DFT results

- rock-salt LaS (space group Fm-3m): PBEsol elastic constant C44 23.13 GPa, Poisson's ratio (Hill average) 0.293, longitudinal speed of sound in a polycrystal 5.051 km/s, transverse speed of sound in a polycrystal 2.731 km/s, elastic Debye temperature 312.7 K; vs expt.: Debye temperature 276 K (NaCl type, calorimetric, from specific heat at helium temperatures)